Simulation summary

interstitial C near the a-Al2O3/a-InGaZn4O7 interface, 5.7 Å into the amorphous InGaZn4O7 from interface 2, bonded to 3 O at charge +4, bonded to 1 In + 2 O at charge +2, Fermi level at the VBM of amorphous InGaZn4O7, against graphite by HISS (remark: one site in one model; includes a wider rearrangement of the stack; not converged with the cell's size; an unsure charge correction; its depth differs with its charge; not checked against measurements) => formation energy for a defect charge of +4 -9.59 eV
α-cristobalite SiO2(101) surface with 4.9 single silanol groups/nm², reaction O-W(NtBu)2(NMe2)* + H → O-W(NtBu)2* + HNMe2 (ligand's removal by a hydrogen atom; following O-H* + W(NtBu)2(NMe2)2 → O-W(NtBu)2(NMe2)* + HNMe2; the grafted W is bonded to one O of the surface), 1.63 nm² cell by r2SCAN+rVV10 (remark: not checked against measurements; the surface has already gained unpaired spins) => forward barrier from the adsorbed state 0.50 eV